First-principles data

formula	space group	case	functional	result
rhombohedral Fe4CoAl2	#166	Pb_Al, sublattice concentration 1/8	PBEsol+DMFT	largest local d moment surviving at long times in the paramagnet 1.974 Bohr magnetons; largest instantaneous d-shell magnetic moment 2.402 Bohr magnetons
CoTcCl6	P-31m	neutral Tc interstitial, 24-atom cell	HSE06	calculated largest Eg near the Fermi energy 1.107 eV; calculated HOMO-LUMO gap 1.107 eV; total spin moment per cell 11 Bohr magnetons; maximum spin magnetic moment on a single atom 2.616 Bohr magnetons